RbPrZnSe3 (rubidium praseodymium zinc selenide) (space group Cmcm, #63)
functional: r2SCAN
volume per atom: 30.9 A^3/atom

BaCa2In6O12 (barium calcium indium oxide) (space group P-6, #174)
functional: r2SCAN
volume per atom: 13.2 A^3/atom